{"compound": "clean Ag(111)", "system": "surface Ag atom (bonded to 9 Ag; level with the surface's top heavy atom; one of 16 alike)", "method": "RPBE ΔSCF on r2SCAN+rVV10 geometries", "Ag 3d5/2 core-electron binding energy (CEBE) from EF on a scale anchored to one measured line [eV]": 368.15, "Ag 3d5/2 binding energy shift relative to the substrate peak [eV]": -0.17}